First-principles data

Fe6V7 (R-3m); DFT (PBEsol); net spin moment 0.3 μB per atom
PdTaNbSe6, sheet, +2.4% biaxial strain in its plane; DFT (PBE); mean density of states in a window of roughly ±0.2 eV centred on EF 0.154 states/eV per atom; strain energy Es 11.95 meV/atom; average in-plane stress σ2D (+ tensile, − compressive) 2.024 N/m
IrPd2Si4Ti (Pm), -1% (001) biaxial strain; DFT (PBEsol); mean density of states in a window of roughly ±0.2 eV centred on EF 0.285 states/eV per atom; strain energy Es 2.515 meV/atom; mean in-plane stress σ∥ (positive = tensile) -2.801 GPa
CaTa2O6 (calcium metatantalate) (P4_2/mnm); r2SCAN meta-GGA; hole effective mass mh* harmonically averaged over directions 2.460 m_e
Cd5S4Se (Cm), +2% (010) biaxial strain; PET-OMAD-S (machine-learned potential); cell volume per atom 26 A^3/atom
MgCoO2 (Pmc21), -2.25% biaxial strain in the (001) plane; DFT (PBEsol); longest O–X distance (X = first-shell neighbor) 1.975 Å; out-of-plane strain normal to (001) 2.486 %
CuH3Sr (Pm-3m); PET-OMat-S (machine-learned potential); longitudinal wave velocity of the polycrystalline aggregate 5.002 km s⁻¹; vt (polycrystal) 2.915 km s⁻¹; Debye temperature from elastic constants 437.5 K
GeIn3 (Fm-3m); r2SCAN meta-GGA; Fermi-surface average of vF 12.57 10⁵ m/s